When Cr on In's site in In4As3P in Pmm2 (site 1b at 0 0.5 0.02, in the growth that favours it most) is calculated with r2SCAN+rVV10 with HSE06 band edges, the formation energy with Fermi level at valence band top (charge +1) is 1.78 eV, the formation energy with Fermi level at valence band top (charge 0) is 1.84 eV, the formation energy with Fermi level at valence band top (charge -1) is 2.50 eV and the formation energy with Fermi level at valence band top (charge -2) is 3.81 eV. When the (100) facet of ordered Mg₀.₄Zn₀.₆Se₀.₂S₀.₈ in I4̄m2 (Mg₂Zn₃SeS₄-terminated, with Mg₂Zn₃SeS₄ beneath) is calculated with r2SCAN, the outer atoms move out from slab middle (Mg) is -0.27 Å, the outer atoms move out from slab middle (Zn) is -0.51 Å and the outer atoms move out from slab middle (Se) is 0.37 Å. When diffusion of interstitial Ta in Si (diamond-cubic, q=0, unpaired electrons: 1) is calculated with RPA+ on HSE06's orbitals (remark: If the spin changes on the way, to 3 unpaired electrons, the barrier in r2SCAN could be as low as 2.43 eV; If the spin changes on the way, to 3 unpaired electrons, the barrier in HSE06 could be as low as 2.36 eV; HSE06's own value at that k-point differs by 0.44 eV from that with the cell's usual sampling, so the defect's levels disperse or its state differs; The program warned of gap_may_close), the migration barrier (in all three dimensions) is 2.63 eV. When the (211) facet of PbSe in Pm3̄m (PbSe-terminated, with PbSe beneath) is calculated with r2SCAN+rVV10, the work function is 5.1 eV. We ran r2SCAN on the (001) facet of GdTl in P4/mmm (terminated by half a layer of Gd, with Tl beneath) and found that its work function is 2.8 eV. When a random alloy of MgW₀.₇₅Mo₀.₂₅O₄ in P2/c is calculated with r2SCAN, the mixing energy is -0.1 meV/atom, the interaction parameter is -0.002 eV per shared site, the density is 6.34 g/cm³ and the volume above Vegard's law is 0.0 %. When Cl_O in YCoO₃ in Pnma (on the 8d position, fractional coordinates 0.2, 0.55, 0.69) is calculated with r2SCAN with HSE06 band edges, the transition level above valence band (+1/0) is 2.48 eV and the transition level below conduction band (+1/0) is 0.69 eV. We ran r2SCAN with HSE06 band edges on Cl_O in scheelite-type YTaO₄ (remark: further charges may be stable) and found that its transition level above valence band (+1/0) is 4.39 eV and its transition level below conduction band (+1/0) is 1.66 eV. We ran r2SCAN with HSE06 band edges on V_Ga in AgCuGa₂O₄ in P6̄m2 (remark: further charges may be stable) and found that its transition level above valence band (-2/-3) is 0.66 eV and its transition level below conduction band (-2/-3) is 0.99 eV. We ran r2SCAN on the (101) facet of Ba₂ZnN₂ in I4/mmm (Ba-terminated, with N beneath) (remark: The ionisation energy lies outside the usual range, so it may be wrong) and found that its outer atoms move out from slab middle (Ba) is -0.10 Å. We ran r2SCAN on the B_Si-Mg_Si complex in alpha-quartz SiO₂ (remark: the host may rearrange around Mg_Si(0)) and found that its binding energy (positive if they attract) (B_Si(0) + Mg_Si(0) → B_Si–Mg_Si(0)) is 2.42 eV and its binding energy (positive if they attract) (B_Si(-1) + Mg_Si(0) → B_Si–Mg_Si(-1)) is 1.23 eV. We ran r2SCAN+rVV10 on the (001) facet of CuSeO₄·5H₂O in P1̄ (terminated by half a layer of Cu, with O beneath, from the bulk band edges) and found that its electron affinity is 4.9 eV.